{"compound": "V2C", "space_group": "P-31m", "system": "(2-1-12) surface", "method": "r²SCAN", "work function [eV]": 3.06}
{"compound": "Ag7Bi8Br48Cs16Rh", "space_group": "I4/m", "method": "HSEsol", "remark": "the magnetic order is undecided", "net spin moment [μ_B/atom]": 0.03}